Within PBEsol + Landauer transport, Ni at the Σ5(001) twist GB in fcc Rh (substituting for Rh, 2.77 solute atoms per nm²) (remark: the same calculation in r2SCAN missed its lab check on pure metals' clean boundaries; what a magnetic solute adds depends strongly on the functional; the functionals differ on the solute's moment; may not be converged; its magnetic state is unsure) is found to have a spin-up specific resistance of 0.924 fΩ m² and a spin-down specific resistance of 0.924 fΩ m².
a symmetric Σ9 (221)[1-10] tilt boundary with Mn-for-Al substitution in RuAl (CsCl prototype) (1.25 solute atoms per nm²) was studied in LDA + Landauer transport (remark: the same calculation in r2SCAN missed its lab check on pure metals' clean boundaries; the solute hardly binds there; the solute's site lies off the boundary plane; what a magnetic solute adds depends strongly on the functional; may not be converged), where its spin-up specific resistance equals 1.90 fΩ m² and its spin-down specific resistance equals 1.76 fΩ m².
the (22-45) twin boundary in WC-type TaN was studied in r²SCAN + Landauer transport (remark: this method missed its lab check on pure metals' clean boundaries; a lower structure may exist; sensitive to the cell, as the crystal has few channels), where its spin-up specific resistance equals 155 fΩ m² and its spin-down specific resistance equals 135 fΩ m².
Within LDA + Landauer transport, Co impurity at the fcc Ir Σ9 (221)[1-10] symmetric tilt GB (substituting for Ir, 1.13 solute atoms per nm²) (remark: the same calculation in r2SCAN missed its lab check on pure metals' clean boundaries; what a magnetic solute adds depends strongly on the functional; may not be converged) is found to have a spin-up specific resistance of 1.30 fΩ m² and a spin-down specific resistance of 1.23 fΩ m².
Within LDA + Landauer transport, Mn_Si at the Σ5 (310)[001] STGB in fluorite-type CoSi<sub>2</sub> (1.12 solute atoms per nm²) (remark: the same calculation in r2SCAN missed its lab check on pure metals' clean boundaries; a lower structure may exist; what a magnetic solute adds depends strongly on the functional; may not be converged) is found to have a spin-up specific resistance of 4.88 fΩ m² and a spin-down specific resistance of 4.89 fΩ m².
Ru solute at the fcc Cu Σ7 (321)[-111] STGB (substituting for Cu, 4.18 solute atoms per nm²) was studied in r²SCAN + Landauer transport (remark: this method missed its lab check on pure metals' clean boundaries; what a magnetic solute adds depends strongly on the functional; the functionals differ on the solute's moment; may not be converged), where its spin-up specific resistance equals 1.09 fΩ m² and its spin-down specific resistance equals 2.00 fΩ m².